Formula, Symmetry, Theory, Remark, Result
tantalum chromium boride TaCr2B6, "P6/mmm, #191", DFT (r2SCAN), "metallic, and in good metals electrons carry most of the heat", bulk over shear modulus 1.16; longitudinal sound speed 8.35 km/s; transverse sound speed 5.28 km/s; mean sound speed 5.81 km/s; Debye temperature 852 K; minimum lattice thermal conductivity 2.6 W/(m K)
cesium rubidium fluoride Cs2Rb3F6, "C2/m, #12", DFT (r2SCAN), -, resistivity times mean free path along worst axis 519 ×10⁻¹⁶ Ω m²; spin polarisation of current -100 %